{"compound": "Ag4In2B2PSe7", "space_group": "P1", "system": "middle pair", "method": "r2SCAN meta-GGA", "lattice constant a [Å]": 8.268, "lattice constant b [Å]": 8.277, "lattice constant c [Å]": 12.05, "shortest distance between the two P atoms [Å]": 3.753}
{"compound": "HgZn3Se4", "space_group": "P3m1", "system": "Ag substituting for Hg, 1 in 4", "method": "r2SCAN meta-GGA", "lattice constant a [Å]": 4.049, "lattice constant c [Å]": 13.57, "mean distance from the doped site to its 4 nearest neighbours [Å]": 2.577, "change in volume per atom [%]": -1.018}
{"compound": "ZrTi3Au4", "space_group": "P4mm", "system": "Nb substituting for Zr, 1 in 4", "method": "r2SCAN meta-GGA", "lattice constant a [Å]": 4.773, "lattice constant c [Å]": 6.140, "mean distance from the doped site to its 14 nearest neighbours [Å]": 3.018, "change in volume per atom [%]": -0.875}
{"compound": "monoclinic indium niobate", "system": "Ge_{In} defect, 1-in-4 replacement", "method": "r2SCAN meta-GGA", "lattice constant a [Å]": 4.792, "lattice constant b [Å]": 5.753, "lattice constant c [Å]": 5.121, "mean distance from the doped site to its 6 nearest neighbours [Å]": 2.025, "change in volume per atom [%]": -2.745}